According to r²SCAN+rVV10, an O atom (bonded to C and Hf; one of 4 alike) of intact adsorbed Hf(OiPr)4 on (101)-oriented α-cristobalite SiO2 with a single-silanol surface concentration of 4.9 × 10¹⁴ cm⁻² (surface coverage 0.61 nm⁻²) (remark: at best metastable, as a reacted form is lower) has an O–C bond length of 1.41 angstrom, an O–Hf bond length of 1.91 angstrom and a z − z(top heavy atom of the adsorbate-free surface) of 2.7 angstrom.